Simulation summary

initially bare Cu(111), then modified (added O: 1.5 per nm²), recoil ejection of CuO from the surface, kick along the outward normal to the group CuO as a whole with ligands that it shared with its neighbours, which has 9 Cu-Cu and 2 O-Cu bonds to the surface and whose Cu lies 1.09 Å below the highest atom, 0.66 nm² cell at 0 K, one trajectory after a recoil of 7.744 eV | r2SCAN molecular dynamics | sum of the sphere-projected local magnetic moments on the CuO at 13.43 fs 0.00 Bohr magnetons | sum of the sphere-projected local magnetic moments on the CuO at 26.17 fs 0.00 Bohr magnetons | sum of the sphere-projected local magnetic moments on the CuO at 41.91 fs 0.00 Bohr magnetons | sum of the sphere-projected local magnetic moments on the CuO at 61.77 fs 0.00 Bohr magnetons | sum of the sphere-projected local magnetic moments on the CuO at 81.8 fs 0.00 Bohr magnetons | sum of the sphere-projected local magnetic moments on the CuO at 100.89 fs 0.00 Bohr magnetons